Calculated properties

4H-SiC (#186), C-site Ta, 4H, C k site, +3 charge state, off-center Ta, resembling a vacancy–interstitial pair / PBEsol (remark: from a small supercell, whose images affect the defect strongly) / smallest eigenvalue of the on-site force-constant matrix of Ta 25.5 eV/Å² / Ta self-force constant in the principal direction of intermediate stiffness 38.0 eV/Å² / on-site force constant of Ta along the stiffest direction 38.7 eV/Å²